crystal; case; theory; remark; quadrupole coupling C_Q of ⁷¹Ga [MHz]
non-crystalline Ga-Zn oxide of metal composition Ga:Zn = 5:1; "Ga atom (bonded to 4 O; 3.65 Å from the defect) at an O vacancy (charge 0; the missing O was bonded to 2 Ga and 1 Zn; nearest metals Zn at 1.6 Å, Ga at 1.7 Å, Ga at 1.7 Å, Ga at 3.2 Å and Ga at 3.7 Å)"; HSE06 on r2SCAN geometries; "such values missed their lab check; a learned potential made the glass"; 15.3
non-crystalline In-Ga oxide of metal composition In:Ga = 1:5; "Ga atom (bonded to 4 O; 3.56 Å from the defect) at an O vacancy with one H 3.0 Å away (charge -1; as H on metal; the missing O was bonded to 3 Ga; the metals nearest to the vacant site are Ga at 1.4 Å, Ga at 1.7 Å, Ga at 2.2 Å, Ga at 3.5 Å and Ga at 3.5 Å)"; LAK on r2SCAN geometries; "such values missed their lab check; a learned potential made the glass; metals trap two of the electrons, and in HSE06 such forms are almost never as stable as charge +1; includes a lasting rearrangement of the glass; the sign means little, as η is near 1"; 13.3
non-crystalline Ga-Zn oxide of metal composition Ga:Zn = 2:1; Ga atom (bonded to 4 O at 1.84 to 1.90 Å), quenched structure 8, no defects; r2SCAN with semicore states; "such values missed their lab check; a learned potential made the glass"; 21.3